DFT results

HfPt2S6 [C2/m] / LMBJ / hole effective mass (harmonic mean over directions) 0.958 mₑ
SmOBr [R-3m] / HSE / largest on-site spin moment 4.903 Bohr magnetons
rhombohedral Pb2Zn2SSe3 [R3m] / HSE / calculated minimum vertical band gap 1.730 eV
tetragonal Ga3PBi2 [P4/mmm] / MS-PBEl / average volume per atom 22 Å³ per atom
orthorhombic Ba3Mn2O5 [Immm], at the lattice parameters of Ba3Cu2O5 / GGA-PBEsol / D(E) averaged from about 0.2 eV below to about 0.2 eV above EF 0.173 states/eV per atom / spin polarization near the Fermi level -6.30 % / largest on-site spin moment 2.867 Bohr magnetons
hexagonal MnNi5 [P-62m] / PBEsol+DMFT / maximum dynamically screened moment of a d shell in the paramagnetic state 3.386 Bohr magnetons / max. instantaneous d moment 3.581 Bohr magnetons
tetragonal Nd2BiO2 [I4/mmm] / r²SCAN (remark: doubtful: the cell isn't fully relaxed) / formation energy per atom -2.7 eV/atom
tetragonal K2HfTaO6 [P4/mmm] / MACE-MPA-0 (machine-learned potential) / G_VRH 81.88 GPa / VRH-averaged elastic modulus E 207.5 GPa / C11 250.5 GPa / C12 120.5 GPa / C13 73.77 GPa / C33 300.7 GPa